Simulation summary

Crystal, Space group, System, Theory, Remark, Result
MgO, Fm-3m, "Co on Mg's site, net spin 0 μB at charge +1 and 1 μB at charge 0, in a metastable form at charge 0", HISS, the spin is unsure; a lower electronic state was found; this method missed its lab check, (+/0) charge transition level above the VBM 2.74 eV; (+/0) charge transition level below the CBM 5.07 eV
the aqueous oxidation of the Ge-H bond of Ge(GeH3)2(OH)-H (a cluster model of germanium) by HO2⁻, -, "3 further explicit waters, etchant at 1 mol/L, an alternative to the lowest path found, multistep oxidation", LC-ωPBE-D3(BJ)/SMD//B3LYP-D4, "this method missed its lab check; rough, as a constrained structure stands in for a saddle; ωB97M-V's barriers for Ge and SiGe are far above those from measured etch rates", Gibbs free energy barrier at 25 °C (largest rise from the reactants or any preceding minimum) 148.3 kJ/mol
tetragonal strontium titanium oxide, I4/mcm, "(Mg_Ti–V_O) defect complex, charge +1, spin 1/2, on the O site with 4 Sr and 2 Ti at a mean 2.49 Å, about C1 symmetry, nucleus: Sr with 12 O at 2.63 to 2.93 Å, 2.89 Å from the atom with the most spin", r²SCAN on HSE06 geometries, this charge is never the stable one; some of the distortion may be the host's own, net unpaired spin inside the atomic Voronoi polyhedron -0.003 electrons
a single Mg adatom at a B step (with a triangular microfacet) of Pt(111), -, -, DFT (PBEsol), the same calculation in r2SCAN+rVV10 missed its lab check on barriers, "activation energy for adatom hopping on the upper terrace 0.130 eV; energy barrier for hops parallel to the step, at its lower edge 0.237 eV; step-edge crossing barrier for a downward hop, referenced to the adatom at the upper edge 0.471 eV; additional step-edge barrier for hopping down, taken as descent saddle energy minus terrace saddle energy 0.412 eV; Eex for descent of the step (from the upper edge) 0.840 eV; additional step-edge barrier for exchange descent, taken as descent saddle energy minus terrace saddle energy 0.781 eV"